First-principles data

## Ga3AlAs3Sb in No. 8, -1.6% [001] uniaxial strain
DFT-r2SCAN results
lattice parameter a: 13.62 Å
b lattice parameter: 4.115 Å
length of lattice vector c: 6.978 Å
calculated density: 5.028 g cm⁻³
nearest-neighbor distance averaged over all atoms: 2.468 Å
min. As–1NN distance: 2.422 Å